Computed values

AlSnSbO6 in P-31c; DFT (r2SCAN); isochoric specific heat at 298 K: 0.428 J/(g K)
Ba3MgSi2O8 in P-3; DFT (r2SCAN); isochoric specific heat at 298 K: 0.420 J/(g K)
akimotoite (MgSiO3) in R-3; DFT (r2SCAN); isochoric specific heat at 298 K: 0.777 J/(g K)
Sr2FeF6 in P2_1/c; r2SCAN+U; isochoric specific heat at 298 K: 0.580 J/(g K)
BiZnO2F in P4mm; r2SCAN+rVV10; isochoric specific heat at 298 K: 0.322 J/(g K)
MgZnSeS in R3m; DFT (r2SCAN); isochoric specific heat at 298 K: 0.453 J/(g K)
RbEr(SeO3)Cl2 in P2_1/c; DFT (r2SCAN); isochoric specific heat at 298 K: 0.375 J/(g K)
Mg6Ge2Si in Immm; DFT (r2SCAN); isochoric specific heat at 298 K: 0.643 J/(g K)
Tl6SI4 in P4/mnc; r2SCAN+rVV10; isochoric specific heat at 298 K: 0.154 J/(g K)
Sm2O2Se in P-3m1; DFT (r2SCAN); isochoric specific heat at 298 K: 0.264 J/(g K)
MnP2O6 in C2/c; r2SCAN+U; isochoric specific heat at 298 K: 0.676 J/(g K)
Cd4Te3S in Pmn21; r2SCAN+rVV10; isochoric specific heat at 298 K: 0.223 J/(g K)